Simulation summary

| Formula | System | Method | Remark | Result |
|---|---|---|---|---|
| CH<sub>3</sub>N(C)CH* → CH<sub>3</sub>NC* + CH* on Co(0001) | - | harmonic transition-state theory on RPBE//rev-vdW-DF2 | - | log10(k<sub>f</sub>/s⁻¹) at 200 °C 9.2; log10(k<sub>f</sub>/s⁻¹) at 300 °C 9.9; log10(k<sub>f</sub>/s⁻¹) at 400 °C 10.4; log10 of the reverse rate constant in s⁻¹ at 300 °C, per site at unit coverages 0.4 |
| the reaction Ir(EtCp)(cod)* → Ir(cyclo[CCH2CH2CHCHCH2CH2CH])(EtCp)* + H* on Ir(111) precovered with 3.7 NH per nm² | 1.61 nm² cell, cod: 1,5-cyclooctadiene | harmonic transition-state theory on optB88-vdW//rev-vdW-DF2 | the same calculation in rev-vdW-DF2 missed its lab check on clean surfaces' barriers; the search may have missed a lower arrangement of the layer; may be too fast, as any rise to the separated fragments isn't counted | log10(k<sub>f</sub>/s⁻¹) at 200 °C 6.9; log10(k<sub>f</sub>/s⁻¹) at 300 °C 7.9; log10(k<sub>f</sub>/s⁻¹) at 400 °C 8.7 |